DFT results

Compound & Space group & Case & Method & Remark & Result & experiment \\
\hline
GaO$_{4}$V & No. 30 & silicon dopant on a gallium site, 25% Si & HSE & doubtful & theoretical widest gap in the density of states around E$_{F}$ 2.480 eV & - \\
Ca$_{2}$MgO$_{3}$ & No. 164 & copper dopant on a magnesium site, 1 in 4 & DD-RSH-CAM & - & theoretical energy of the lowest unoccupied state relative to the highest occupied state 7.163 eV; total spin moment m$_{s}$ of the cell 1 μ_B; maximum spin magnetic moment on a single atom 0.921 μ_B & - \\
Al$_{2}$La$_{3}$O$_{7}$ & No. 139 & tin dopant on an aluminum site, 1 in 8 & BEEF-vdW & - & density of electronic states g(E) within roughly 0.4 eV on either side of the Fermi level 0.343 states/eV per atom & - \\
BaF$_{6}$V$_{2}$(11$\bar{2}$0) slab & No. 162 & 11.0 Å film & HSE & not the ground state & E$_{vac}$ − E$_{VBM}$ 4.45 eV & - \\
Sc$_{2}$Se & No. 164 & neutral native scandium interstitial, 27-atom cell & r²SCAN & doubtful: a label or description may not fit the structure that was computed & maximum host-atom displacement 2.534 angstrom & - \\
HfCoSi & Pnma & (010) surface, 5.7 Å film & r2SCAN+rVV10 & - & surface energy σ 2.85 J/m^2 & - \\
BGe$_{2}$Hf$_{6}$ & No. 157 & tantalum dopant on a hafnium site (14-fold site), 1 in 18 & r²SCAN & - & a-axis lattice constant 7.247 angstrom; c-axis lattice parameter 3.570 angstrom; average bond length at the dopant site (2 nearest neighbors) 2.419 angstrom; volumetric strain based on volume per atom -0.929 % & - \\
Co$_{3}$Fe$_{2}$Ni$_{2}$ & No. 160 & - & PET-OMat-S (machine-learned potential) & - & incompressibility 161 GPa & - \\
CaCsH$_{4}$Rb & No. 63 & - & r2SCAN+rVV10 & doubtful: it includes the strain energy of another functional's geometry & alloy formation enthalpy from the I4/mmm parent compounds Cs$_{2}$CaH$_{4}$ and Rb$_{2}$CaH$_{4}$ 3.812 meV/atom & - \\
Ga$_{3}$PdSr$_{3}$ & No. 2 & - & r²SCAN & - & a-axis lattice constant 4.432 angstrom; b lattice parameter 6.312 angstrom; c-axis lattice parameter 14.91 angstrom & - \\
CoGe$_{4}$Ir$_{2}$PtSi$_{4}$ & No. 10 & - & GGA-PBEsol & - & ΔH$_{f}$ -0.37 eV per atom & - \\
BaCrO4 & Cmcm & - & v2-sregTM & - & theoretical bandgap 2.73 eV & BaCrO4 (Pnma): band gap = 2.6 eV \\
Rh$_{4}$Si$_{2}$Y & No. 136 & arsenic dopant on a silicon site, 1 in 8 & MACE-MPA-0 (machine-learned potential) & - & energy of substitution 0.43 eV & - \\
intermetallic CrFePt6 & P4/mmm & - & MS-PBEl & - & density of electronic states g(E) within roughly 0.4 eV on either side of the Fermi level 0.943 states/eV per atom; spin polarization near the Fermi level 22.95 %; maximum spin magnetic moment on a single atom 3.496 μ_B & - \\
2H-NbSe$_{2}$ & No. 194 & iodine dopant on a selenium site, 1 in 16 & rVV10 & - & energy of substitution -0.38 eV & - \\
Co$_{2}$InNb$_{2}$(101) slab & No. 127 & 8.4 Å film & BLYP & - & electron work function 3.26 eV & - \\